- MgCdTe2 [P3m1]: DFT (PBEsol) cell length a 4.576 angstrom, unit cell dimension c 7.463 angstrom, density 4.810 g/cm^3, ⟨dNN⟩ 2.796 angstrom, shortest center-to-vertex distance in the Mg coordination polyhedron 2.786 angstrom, largest Mg–ligand distance in the first coordination shell 2.798 angstrom